According to PBEsol, Al2PAs in Pmn21, No. 31 (under biaxial strain of -0.8% in the (001) plane) has a lowest zone-center optical phonon frequency (negative if imaginary) of 70.30 cm^-1, an average electronic part of the relative permittivity of 8.972 and a static refractive index n(0) averaged over directions of 2.995.
At the PET-MAD-S 1.6 (machine-learned potential) level, 4H-Ge (under biaxial strain of -3% in the (10-10) plane) shows a lowest zone-center optical phonon frequency (negative if imaginary) of 48.34 cm^-1.
At the PBE+D3(BJ) level, PbSnP2 in R3m (+3% biaxial strain in the (0001) plane) shows a lowest zone-center optical phonon frequency (negative if imaginary) of 36.52 cm^-1.
At the PBEsol level, anatase TiO2 (under biaxial strain of -2% in the (001) plane) shows a lowest zone-center optical phonon frequency (negative if imaginary) of 144.1 cm^-1, an average electronic part of the relative permittivity of 6.622, a static refractive index n(0) averaged over directions of 2.573 and an optical anisotropy Δn (ne − no) of -0.127. Measurements on unstrained TiO2 (anatase, I41/amd) find an electronic permittivity of 6.25 (at 600 nm), a refractive index of 2.55 (in air) and a size of the birefringence of 0.07 (single crystal, at 589 nm).
According to MACE-MPA-0 (machine-learned potential), Co2NiAg in Pmm2, No. 25 has a lowest zone-center optical phonon frequency (negative if imaginary) of 89.14 cm^-1.
At the PBE level, ScZn3B in Pm-3m, No. 221 shows a lowest zone-center optical phonon frequency (negative if imaginary) of -137.6 cm^-1.
At the PET-MAD-S 1.6 (machine-learned potential) level, Ga5NP2As2 in R3m shows a lowest zone-center optical phonon frequency (negative if imaginary) of 52.97 cm^-1.
At the PBEsol level, L10 TiGa in P4/mmm (+2.4% uniaxial strain along [001]) shows a lowest zone-center optical phonon frequency (negative if imaginary) of 191.7 cm^-1.
At the BKS (force field) level, orthorhombic tridymite (SiO2) in C2221, No. 20 (under biaxial strain of -2% in the (001) plane) shows a lowest zone-center optical phonon frequency (negative if imaginary) of 44.59 cm^-1.
At the PBE level, In2PSb in P3m1, No. 156 shows a lowest zone-center optical phonon frequency (negative if imaginary) of 36.43 cm^-1.
At the PET-OMat-S (machine-learned potential) level, an atomically thin sheet of PbS shows a lowest zone-center optical phonon frequency (negative if imaginary) of 22.23 cm^-1.
At the r2SCAN level, CuPt-ordered InGaSb2 in R3m, No. 160 (at 1 GPa) shows a lowest zone-center optical phonon frequency (negative if imaginary) of 36.63 cm^-1.
At the MACE-MPA-0 (machine-learned potential) level, half-Heusler ScPtSb in F-43m shows a lowest zone-center optical phonon frequency (negative if imaginary) of 145.1 cm^-1.
According to rev-vdW-DF2, SiH in P-3m1, No. 164 (under biaxial strain of -1% in the (0001) plane) has a lowest zone-center optical phonon frequency (negative if imaginary) of 391.0 cm^-1.
At the PBEsol level, marcasite-type RuAs2 in Pnnm, No. 58 (ε_[010] = -1.5%, uniaxial) shows a lowest zone-center optical phonon frequency (negative if imaginary) of 128.0 cm^-1.
At the PBE level, SiC in P63/mmc, No. 194 (under uniaxial strain of +2% in the [11-20] direction, other dimensions fixed) shows a lowest zone-center optical phonon frequency (negative if imaginary) of 109.5 cm^-1.